First-principles data

compound  symmetry  system  method  remark  result
simulation model 2 of a non-crystalline SiO2 layer over non-crystalline InGaZnO4  -  In atom (bonded to 5 O at 2.08 to 2.17 Å; 5.2 Å from the defect's centre; 1.2 Å into the amorphous InGaZnO4 from the interface) at an O vacancy with added H (charge +3; 2.4 Å into the amorphous InGaZnO4 from the interface) in a stack  r²SCAN ΔSCF on HSE06 geometries  atoms' shifts narrowly missed their lab check; one small model of the interface; includes a wider rearrangement of the stack; an unsure alignment; atoms move off their sites; the passivant doesn't stay bonded at the defect  indium 3d binding energy minus its average over the interior of the amorphous InGaZnO4 lacking the defect 0.49 eV
non-crystalline In-Zn oxide of metal composition In:Zn = 1:1  -  O atom (bonded to 2 In and 2 Zn at 1.98 to 2.27 Å), no defects, quench #6  HSE06 on r²SCAN geometries  such values missed their lab check; a learned potential made the glass  NQCC C_Q for ¹⁷O -2.05 MHz
non-crystalline In-Zn oxide of metal composition In:Zn = 1:5  -  O atom (bonded to 1 In and 3 Zn; 2.62 Å from the defect) (the lower in coupling of 2 such) at an O vacancy with one H 2.7 Å away (charge -1; as H on metal; the missing O was bonded to 4 Zn; the metals nearest to the vacant site are Zn at 1.6 Å, Zn at 1.7 Å, Zn at 1.7 Å, Zn at 2.8 Å and Zn at 3.1 Å)  DFT-r2SCAN  such values missed their lab check; a learned potential made the glass; metals trap two of the electrons, and in HSE06 such forms are almost never as stable as charge +1  NQCC C_Q for ¹⁷O 1.05 MHz; EFG asymmetry parameter η 0.71
3C-SiC  F-43m  C on Si's site next to O on C's site, 3C polytype, charge +2, C3v symmetry, atom: the defect's O, with 3 Si as neighbours  DFT-r2SCAN  -  single-atom spring constant k_max along the stiffest direction with all other atoms clamped 14.8 eV/Å²; middle eigenvalue of the on-site force-constant matrix with all other atoms held fixed 14.6 eV/Å²; smallest eigenvalue of the on-site force-constant matrix with all other atoms held fixed 10.6 eV/Å²
InAlP2  P-4m2  Ba on Al's site  DD-RSH-CAM  a charge may not be stable; this method missed its lab check  transition level ε(2+/0) measured from the VBM 0.19 eV; transition level ε(2+/0) measured down from the CBM 2.19 eV
gas-phase protolysis Ni(CH2CHCH2)Cp + (CH3)2NNH2 → Ni(CH3N(CH3)NH)Cp + CH3CHCH2  -  -  PBE0-D3(BJ)//ωB97X-D3(BJ)  the same calculation in ωB97M-V missed its lab check on activation energies  activation enthalpy at 298 K relative to the separated reactants on the singlet surface 61.1 kJ mol⁻¹
reaction Ru(cymene)(chd)* → Ru(cyclo[C(CH(CH3)2)CHCHC(CH2)CHCH])(chd)* + H* on Ru(0001) precovered with 5.0 O per nm²  -  1.59 nm² cell, chd: 1,3-cyclohexadiene, cymene: p-cymene  rev-vdW-DF2  -  d(C–H) at the transition state for the bond being cleaved 1.44 Å; modulus of the imaginary harmonic frequency of the transition structure on a rigid slab 853 cm⁻¹; transition-state net Bader charge of the adsorbate 0.06 e; ΔE_ZPE‡ for the forward reaction -0.19 eV
the transition state of the gas-phase protolysis AlH(CH3)2 + H2 → AlH2(CH3) + CH4  -  singlet path  ωB97X-D3(BJ)  -  imaginary frequency magnitude 1399 cm⁻¹; length of the extra aluminum-hydrogen bond connecting the two reaction partners 1.66 Å; Al-H Mayer bond order (extra bond between the reactants) 0.30; overall charge on the first reactant's atoms by Hirshfeld (stockholder) partitioning 0.02 e
amorphous In-Ga-Zn oxide (In:Ga:Zn = 1:3:2)  -  Ga atom (with a share of the trapped electrons; neighbours O at 1.86, 1.87 and 1.89 Å; nearest metal In at 2.54 Å; 3.36 Å from the defect) at interstitial H (charge -1; as a hydroxyl; nearest metals Ga at 2.4 Å, Ga at 2.7 Å, Ga at 2.7 Å, In at 2.7 Å and In at 2.8 Å)  LAK on r²SCAN geometries  such values missed their lab check; a learned potential made the glass; metals trap two of the electrons, and in HSE06 such forms are almost never as stable as charge +1  ⁷¹Ga quadrupole coupling constant (C_Q) -15.1 MHz; EFG asymmetry parameter η 0.62
bare monoclinic HfO2(001)  -  C atom (bonded to 3 H and C, and to Hf of the surface; one of 2 alike) of intact adsorbed ZnEt2, coverage 0.95 per nm²  r²SCAN+rVV10  the surface is metastable, as it has a lower form  shortest C–H bond 1.09 Å; longest C-H bond distance 1.12 Å; interatomic distance between bonded C atoms 1.53 Å; C–Hf bond length to the surface 2.90 Å; z coordinate relative to the highest non-hydrogen atom of the slab without adsorbate 2.0 Å
arsenic dangling bond with two Ga neighbours and one Al neighbour plus an added F atom, near an Al2O3/GaAs(001) (As-terminated) interface  -  1.0 Å from interface 2 on the GaAs side, bottom As-terminated GaAs(001) surface in contact with Al2O3  DFT-r2SCAN  one site in one model; the site was built around H, so may be tight; a lower structure may be missing; the passivant doesn't stay bonded at the defect; the defect moves or rebonds away from this site; not checked against measurements  F binding energy relative to the gas-phase atom (positive when bound, electron chemical potential at the GaAs CBM) 5.53 eV
zircon-type HfSiO4  -  pair made of a titanium dopant on a hafnium site and a phosphorus dopant on a silicon site, charge -1, Cs symmetry, atom: the defect's P, with 4 O as neighbours  DFT-r2SCAN  -  highest local vibrational mode (LVM) frequency with only this atom allowed to move 789 cm⁻¹; second-highest vibrational wavenumber from the single-atom partial Hessian (all other atoms frozen) 770 cm⁻¹; Einstein wavenumber along the softest principal axis (all other atoms fixed) 665 cm⁻¹
an extra Co atom in organosilicate glass (SiCOH) with CH2 as a quarter of its bridges  -  charge +2, Fermi level at mid-gap, mean over cells' lowest sites  DFT-r2SCAN  not checked against measurements; the glass is a bond-switching model  heat of solution relative to bulk Co 5.10 eV; solution energy (atomic Co reference) 0.47 eV
HfZrO4  Pc  C on O's site, on the O site with 1 Hf + 2 Zr neighbours at a mean 2.11 Å, net spin 1 μB at charge +1 and 0 μB at charge 0, in a metastable form at charge +1  DD-r²SCAN  one charge is never the lowest (negative U); the host also self-traps holes; such values missed their lab check  photoluminescence linewidth at 0 K for recombination of a valence-band hole with the defect in charge state 0 0.53 eV
non-crystalline Ga-Zn oxide of metal composition Ga:Zn = 5:1  -  Ga atom (bonded to 5 O; 2.43 Å from the defect) at interstitial H (charge +1; as a hydroxyl; nearest metals Ga at 2.4 Å, Ga at 2.4 Å, Ga at 2.4 Å, Ga at 2.5 Å and Ga at 2.9 Å)  HSE06 on r²SCAN geometries  such values missed their lab check; a learned potential made the glass  ⁷¹Ga quadrupole coupling constant (C_Q) 17.3 MHz
the reaction Ni(EtCp)2* → Ni(EtCp)* + (EtCp)* on Ni/Si-terminated NiSi(111) precovered with 2.6 N(CH3)2 per nm²  -  1.54 nm² cell  RPBE//rev-vdW-DF2  a lower path may have been missed; only an estimate, as no saddle converged; the reactant is unbound in this method, so this means little  Ea from the adsorbed reactant 1.37 eV
(Zn, Hf)-codoped w-Al0.67Sc0.33N with Zn on 8.33% and Hf on 8.33% of cation sites  -  zero stress, single Al24Sc16Hf4Zn4N48 SQS, homogeneous polarization switching via the nonpolar h-BN-like phase  r²SCAN+rVV10  not checked against measurements  barrier height for polarization switching 46.4 meV per formula unit; E_reversed − E_initial (dopants fixed in place) 6.6 meV per formula unit; Psp (half the switching charge along c) 95.7 μC/cm²
amorphous InGaZnO4 with 6.9 OH per nm²  -  band of the bend of OH bonded to two Zn (the higher in wavenumber of 2 such; one mode per cell) at the reacting site before the step O-H* + O-WF5* → (O)2WF4* + HF (earlier: WF6 binds at O-H and loses F as HF), 1.2 nm² cell  rev-vdW-DF2  not checked against measurements; one small patch, and a learned potential made the glass  per-cell infrared absorption intensity for light polarized normal to the surface 1.4 km/mol
gaseous SnCl3(NEtMe)  -  name: trichloro(ethylmethylamido)tin  G0W0@ωB97X-D3(BJ)//ωB97X-D3(BJ)  -  binding energy of occupied level 1 counted down from the HOMO, degenerate levels counted once 9.3 eV
O-substituted wurtzite Al0.75Sc0.25N (anion-site fraction 6.25%) with compensating cation vacancies (cation-site fraction 2.08%)  -  Al35Sc12N45O3 SQS (one configuration), (0001) film strained biaxially by +1%, homogeneous +P to -P or reverse switching through the layered hexagonal structure  DFT-PBEsol  the same calculation in r2SCAN+rVV10 missed its lab check; real films switch at far lower fields  Ec,int from the path's maximum slope, forward direction 20.1 MV/cm; backward-switching intrinsic Ec, from the steepest gradient of the energy–polarization path 18.8 MV/cm
gaseous Co(OAc)2  -  name: bis(acetato)cobalt  G0W0@ωB97X-D3(BJ)//ωB97X-D3(BJ)  not checked against measurements  binding energy of occupied level 25 counted down from the HOMO, degenerate levels counted once 24.4 eV; binding energy of occupied level 26 counted down from the HOMO, degenerate levels counted once 30.3 eV; binding energy of occupied level 27 counted down from the HOMO, degenerate levels counted once 33.5 eV
zinc-blende GaAs  F-43m  pair made of the arsenic vacancy and a silicon dopant on a gallium site, charge +1, spin 1/2, about Cs symmetry, nucleus: Ga with 4 As at 2.44 to 2.49 Å, 4.04 Å from the atom with the most spin  PBEsol on HSE06 geometries  this charge is never the stable one; the isotropic part lacks core polarization  A_iso(⁶⁹Ga) 74.4 MHz; Ga-69 dipolar hyperfine constant A_dip (A∥ = A_iso + 2A_dip) 7.07 MHz
non-crystalline HfO2 layer over a non-crystalline Al2O3 underlayer  -  O atom (bonded to 1 Al at 1.71 Å and 1 Hf at 1.95 Å with an angle of 152°; 3.2 Å from the defect's centre; 0.4 Å into the amorphous HfO2 from the interface) at an O vacancy with added F (charge +1; 0.1 Å into the amorphous Al2O3 from the interface) in a stack  PBEsol ΔSCF on HSE06 geometries  atoms' shifts narrowly missed their lab check; one small model of the interface; includes a wider rearrangement of the stack; atoms move off their sites  O 1s chemical shift relative to the same atom in the absence of the defect -0.81 eV; ΔEB^initial(O 1s) vs. the same atom without the defect -0.78 eV; O 1s ΔBE, final-state part (with defect minus without, same atom) -0.03 eV
gaseous BeMe2  -  name: dimethylberyllium  binary-encounter-Bethe (BEB) theory on G0W0 levels//ωB97X-D3(BJ)  not checked against measurements  total electron-impact ionization cross section Q_ion(12 eV) 0.178 Å²; total electron-impact ionization cross section Q_ion(15 eV) 1.15 Å²; total electron-impact ionization cross section Q_ion(20 eV) 3.31 Å²; total electron-impact ionization cross section Q_ion(30 eV) 6.19 Å²; total electron-impact ionization cross section Q_ion(50 eV) 8.28 Å²; total electron-impact ionization cross section Q_ion(70 eV) 8.58 Å²